- gaseous WF5(NHMe), name: pentafluoro(methylamido)tungsten: PBE0-D3(BJ)//ωB97X-D3(BJ) (remark: not checked against measurements) vertical ionization energy 10.62 eV, vertical electron affinity 2.02 eV, adiabatic electron affinity 2.46 eV, anion vertical detachment energy 2.99 eV
- gaseous V(OMe)2, name: dimethoxovanadium: CCSD(T)//ωB97X-D3(BJ) (remark: not checked against measurements) vertical ionization energy 7.30 eV, adiabatic ionization energy 7.13 eV
- gaseous RhOCl2, name: dichlorooxorhodium: B2GP-PLYP-D3(BJ)//ωB97X-D3(BJ) (remark: not checked against measurements) vertical ionization energy 10.53 eV, adiabatic electron affinity 3.35 eV
- gaseous Mo(NtBu)2Me, name: bis(tert-butylimido)(methyl)molybdenum: r2SCAN-D4//ωB97X-D3(BJ) (remark: not checked against measurements) vertical ionization energy 6.74 eV, adiabatic ionization energy 6.39 eV, vertical electron affinity 0.65 eV